Ba2Nb15O32 (space group R-3, #148) by HSE06 -> average electron effective mass 1.70 m_e
BaNiTiS3 (space group Cmcm, #63) by r²SCAN -> abs(CQ) for Ni 1.18 MHz, highest nuclear quadrupole resonance frequency of nickel 0.622 MHz, Vzz at the Ti nucleus -2.23 ×10²¹ V/m², Ti-site field-gradient asymmetry parameter 0.46, abs(CQ) for Ti 13.3 MHz, highest nuclear quadrupole resonance frequency of titanium 2.79 MHz
C14H16S4 (space group P-1, #2) by r²SCAN+rVV10 -> per-atom electron population of the occupied C(2p) states 3.1, per-atom electron population of the occupied H(1s) states 0.7, H 1s-band center vs. VBM (occupied states) -6.54 eV, per-atom electron population of the occupied S(3p) states 3.9, S 3p-band center vs. VBM (occupied states) -5.12 eV
YSc4Mg15 (space group P4/mmm) by r²SCAN -> Vzz at the Y nucleus 1.12 ×10²¹ V/m², Y-site field-gradient asymmetry parameter 0.00